Crystal & Case & Functional & Remark & Mean distance from OH to its 2 neighboring cations at the surface with positive polarization charge [angstrom] & Average Bader charge of OH coordinated to 2 cations on the positively polarized surface [e] & Mean distance from OH to its 3 neighboring cations at the surface with positive polarization charge [angstrom] & Average Bader charge of OH coordinated to 3 cations on the positively polarized surface [e] & d$_{avg}$(H$_2$O–cation) for 1-coordinate H$_2$O at the positive polar surface [angstrom] & avg. Bader partial charge of H$_2$O (bound to 1 cation, positive polar surface) [e] \\
\hline
unsupported 4-cation-layer (111) slab cleaved from ferroelectric o-Hf$_{0.5}$Zr$_{0.5}$O$_2$ (Pca21) & polar axis along c, alternating Hf and Zr planes, 4 H$_2$O adsorbed on each surface and 1 H⁺ transferred from the positive to the negative surface per 45 Å² cell & r2SCAN+rVV10 & not checked against measurements & 2.25 & -0.70 & 2.29 & -0.69 & 2.29 & 0.00 \\